Experimentally, Ca (Fm-3m) has a longitudinal speed of sound of 4180 m/s (α (Cu type, fcc)), a transverse speed of sound of 2210 m/s (fcc (A1), 348 K) and a Debye temperature of 226 K (calorimetric, fit of Debye model to heat capacity). At the PBEsol level, fcc Ca in Fm-3m shows a longitudinal acoustic velocity (polycrystalline average) of 4.215 km s⁻¹, a transverse elastic wave velocity in the polycrystal of 2.253 km s⁻¹ and an elastic Debye temperature θD of 218.0 K.